crystal  symmetry  theory  electronic density of states at the Fermi level N(EF) [per eV per atom]
ZrIrGa  P-62m, hexagonal  r²SCAN  0.49
SrAuInGa2  Imm2, orthorhombic  r²SCAN  0.32
LaAgGa  Imm2, orthorhombic  r²SCAN  0.44
CaPdSi  P213, cubic  r²SCAN  0.22
V5B2As  I4/mcm, tetragonal  r²SCAN  0.33
CrPd14Cu  P4/mmm, tetragonal  r²SCAN  1.34
CrMo2Te4Se2  R3m  r2SCAN+rVV10  0.25
BaAg3In3  Pmmn, orthorhombic  r²SCAN  0.36
Mg6NiRh2  P42/mnm  r²SCAN  0.49
La2Ni3AgGe4  P-4m2, tetragonal  r²SCAN  0.51
Zr3RhZn2  P4/mmm, tetragonal  r²SCAN  0.46
HfCo4Zn  F-43m, cubic  r²SCAN  1.11
Ba2Ca2Mg  I4/mmm, tetragonal  r²SCAN  0.83
VFe4Rh  F-43m, cubic  r²SCAN  1.16
La3Au2Sn4  C2/m, monoclinic  r²SCAN  0.52
YSc2Zn3  P4/mmm, tetragonal  r²SCAN  0.84